Calculated properties

Crystal & Symmetry & Theory & Lowest optical-branch frequency at the BZ center (negative for an imaginary mode) [1/cm] \\
\hline
C$_{20}$H$_{14}$N$_2$S$_6$ & P2$_1$/c & r²SCAN+D3(BJ) & 29.37 \\